First-principles data

- underdense amorphous InGaZnO4 of density 5.53 g/cm³, O atom (bonded to 1 In, 1 Ga and 1 Zn at 1.85 to 2.17 Å), defect-free quenched configuration #1: r2SCAN with semicore states (remark: such values missed their lab check; a learned potential made the glass) nuclear quadrupole coupling constant C_Q of ¹⁷O 3.81 MHz